DFT results

tetragonal SnGeO4 [I-4m2, tetragonal] | SCAN+rVV10 | hole effective mass (harmonic mean over directions) 2.863 mₑ
HfZrO4 [P21], 4 + 4 superlattice | DFT-HSE06 (remark: doubtful) | hole effective mass (harmonic mean over directions) 2.715 mₑ
SrCaO2 [R-3m], 2 + 2 superlattice | DFT-HSE06 | hole effective mass (harmonic mean over directions) 0.987 mₑ
RbCu2Cl2I [P21/m] | DFT-r2SCAN (remark: doubtful) | hole effective mass (harmonic mean over directions) 2.981 mₑ
monoclinic SnPbSb2O4ICl [Cm, monoclinic], 2 + 2 superlattice | DFT-HSE06 (remark: doubtful) | hole effective mass (harmonic mean over directions) 1.130 mₑ
rhombohedral Cs2BiSbS4 [R3m, rhombohedral], 1 + 1 superlattice | DFT-PBEsol | hole effective mass (harmonic mean over directions) 2.102 mₑ
Ga2TeS [P63mc] | GLLB-SC | hole effective mass (harmonic mean over directions) 0.292 mₑ
monoclinic Sn3Pb3Se2Te4 [Pm, monoclinic] | mBJ (remark: doubtful) | hole effective mass (harmonic mean over directions) 0.094 mₑ
Cs2BaSrSb2 [Pmma], 2 + 2 superlattice | mBEEF | hole effective mass (harmonic mean over directions) 1.494 mₑ
tetragonal gallium(III) telluride (Ga2Te3) [I41md, tetragonal] | TPSS | hole effective mass (harmonic mean over directions) 0.337 mₑ | median optical excitation energy 4.122 eV; vs measured: Ga2Te3 (α, cubic, F-43m): hole mass = 0.23 m_e
monoclinic MgCdZnHgSe4 [Pm, monoclinic], 2 + 2 superlattice | GLLB-SC (remark: doubtful) | hole effective mass (harmonic mean over directions) 0.321 mₑ
KNaIn2As2 [P21/m], 2 + 2 superlattice | DFT (LDA) (remark: doubtful: the gap is so narrow that the bands may be inverted) | hole effective mass (harmonic mean over directions) 0.775 mₑ